r2SCAN+rVV10 gives Ca-doped tetragonal (P42/nmc) ZrO2 with Ca on 3.12% of cation sites and compensating vacancies on 1.56% of O sites (-3% biaxial strain relative to the polar phase's (111) plane, lowest-energy orientation for this phase, one Zr31CaO63 SQS cell) (remark: this method missed its lab check; the tetragonal cell is distorted, and is tetragonal only on average) an energy relative to the polar orthorhombic Pca2_1 film of -36.4 meV per formula unit.